| compound | symmetry | method | result |
|---|---|---|---|
| Sn2Y4N | I4/mmm | DFT-r2SCAN | interband imaginary permittivity ε″ at 3 eV 8.6; interband imaginary permittivity ε″ at 5 eV 8.7 |
| Au2Mg5Sr | Immm | DFT-r2SCAN | interband imaginary permittivity ε″ at 3 eV 5.1; interband imaginary permittivity ε″ at 5 eV 2.3 |
| Zn3Au2 | Cmcm | DFT-r2SCAN | interband imaginary permittivity ε″ at 0.5 eV 96; interband imaginary permittivity ε″ at 0.75 eV 57; interband imaginary permittivity ε″ at 1 eV 33; interband imaginary permittivity ε″ at 1.25 eV 23; interband imaginary permittivity ε″ at 1.5 eV 17; interband imaginary permittivity ε″ at 2 eV 16 |
| Au5ZnBi | P4/mmm | DFT-r2SCAN | interband imaginary permittivity ε″ at 3 eV 7.4; interband imaginary permittivity ε″ at 5 eV 4.9 |